crystal; case; functional; remark; result
SiHCl adsorbed on Si-terminated hexagonal MoSi2(10-11); -; rev-vdW-DF2; -; "sum of net atomic Bader charges over the adsorbate -0.06 e; adsorption-induced work function change at a coverage of one adsorbate per 1.07 nm² 0.09 eV; highest harmonic vibrational frequency of the adsorbate 2123 cm⁻¹"
octafluorocyclobutane adsorbed on bare bixbyite In2O3(111); associative (non-dissociative) adsorption at 0.56 nm⁻²; r2SCAN+rVV10; -; "adsorbate charge state from Bader charge analysis (net charge, electron gain negative) -0.04 e; ΔE_vac on adsorption -0.31 eV"
Zr(NEtMe)4 adsorbed on bare C54-TiSi2(001); associative (non-dissociative) adsorption at 0.64 nm⁻²; r2SCAN+rVV10; "the thin slab distorts; the surface is metastable, as it has a lower form; a bond of the surface opens"; "adsorbate charge state from Bader charge analysis (net charge, electron gain negative) -0.33 e; adsorbate-induced work-function shift, Δφ -0.74 eV"
N2O on the bare (010) surface of orthorhombic NiSi (Pnma, b the shortest lattice parameter); associative (non-dissociative) adsorption at 0.89 nm⁻²; r2SCAN+rVV10; "the thin slab distorts; the surface is metastable, as it has a lower form; at best metastable, as a reacted form is lower in r2SCAN+rVV10; a bond of the surface opens"; "adsorbate charge state from Bader charge analysis (net charge, electron gain negative) -2.36 e; adsorbate-induced work-function shift, Δφ 0.27 eV"
adsorbed methanol (MeOH) on the bare (110) facet of RuAl; associative (non-dissociative) adsorption at 1.00 nm⁻²; r2SCAN+rVV10; -; "adsorbate charge state from Bader charge analysis (net charge, electron gain negative) 0.02 e; adsorbate-induced work-function shift, Δφ -0.79 eV"
adsorbed H2 on the clean p(2×2)-reconstructed Si0.5Ge0.5(100) surface with buckled dimers; associative (non-dissociative) adsorption at 0.82 nm⁻²; r2SCAN+rVV10; one random arrangement of the alloy; "adsorbate charge state from Bader charge analysis (net charge, electron gain negative) -0.01 e; ΔE_vac on adsorption -0.01 eV"
RhCl2 adsorbed on Al/Rh-terminated RhAl(110); -; rev-vdW-DF2; -; "sum of net atomic Bader charges over the adsorbate -1.47 e; adsorption-induced work function change at a coverage of one adsorbate per 1.01 nm² 0.32 eV; highest harmonic vibrational frequency of the adsorbate 305 cm⁻¹"
CH2N adsorbate on Ru/Si-terminated RuSi(110) in the CsCl structure; -; rev-vdW-DF2; -; "sum of net atomic Bader charges over the adsorbate -1.03 e; adsorption-induced work function change at a coverage of one adsorbate per 0.97 nm² -0.38 eV; highest harmonic vibrational frequency of the adsorbate 3100 cm⁻¹"
Pt(MeCp)Me3 adsorbed on bare InP(110); associative (non-dissociative) adsorption at 0.68 nm⁻²; r2SCAN+rVV10; partly dissociated, with a bond stretched by over 18%; "adsorbate charge state from Bader charge analysis (net charge, electron gain negative) -0.23 e; ΔE_vac on adsorption -0.34 eV"
acetylacetone (enol) adsorbed on Si(100)-(2×1), with one NH2 and one H on each dimer, and every NH2 on the same side of the row; associative (non-dissociative) adsorption at 0.85 nm⁻²; r2SCAN+rVV10; at best metastable, as a reacted form is lower in r2SCAN+rVV10; "adsorbate charge state from Bader charge analysis (net charge, electron gain negative) -0.01 e; ΔE_vac on adsorption -0.26 eV"
SiMe3(NEt2) adsorbed on Co(0001), with a full layer of H in fcc hollows; coverage 1.19 per nm², intact; r2SCAN+rVV10; -; "adsorbate charge state from Bader charge analysis (net charge, electron gain negative) 0.01 e; adsorbate-induced work-function shift, Δφ -0.25 eV; absolute Hirshfeld spin moment of the adsorbate 0.00 Bohr magnetons"
N2H4/hydroxylated anatase TiO2(001), terminal OH density 4.7 nm⁻²; associative (non-dissociative) adsorption at 0.78 nm⁻²; r2SCAN+rVV10; the real surface's reconstruction is left out; "adsorbate charge state from Bader charge analysis (net charge, electron gain negative) 0.18 e; ΔE_vac on adsorption -0.87 eV"
GeH4 adsorbed on OH-terminated 4H-SiC(0001), with one OH on each top Si atom; associative (non-dissociative) adsorption at 1.02 nm⁻²; r2SCAN+rVV10; an idealized termination; "adsorbate charge state from Bader charge analysis (net charge, electron gain negative) 0.02 e; ΔE_vac on adsorption 0.01 eV"
HCO adsorbed on Rh(111) precovered with 4.0 CHC per nm²; 1.01 nm² cell; rev-vdW-DF2; "the surface itself rearranges; the layer rearranges into a lower form than its reference"; "sum of net atomic Bader charges over the adsorbate -0.39 e; ΔWF on adsorption 0.03 eV; highest harmonic vibrational frequency of the adsorbate 2866 cm⁻¹"
adsorbed F on the H-saturated Ge(111) surface, one H per surface Ge atom; adsorbate density 0.80 nm^-2; r2SCAN+rVV10; "a self-trapped state could be lower; the gap nearly closes, so it's sensitive to the cell and method; at best metastable, as a reacted form is lower in r2SCAN+rVV10"; "adsorbate charge state from Bader charge analysis (net charge, electron gain negative) -0.77 e; ΔE_vac on adsorption 0.44 eV; absolute Hirshfeld spin moment of the adsorbate 0.02 Bohr magnetons"
H2O on unpassivated MgO(100); associative (non-dissociative) adsorption at 0.71 nm⁻²; r2SCAN+rVV10; -; "adsorbate charge state from Bader charge analysis (net charge, electron gain negative) -0.07 e; ΔE_vac on adsorption 0.06 eV"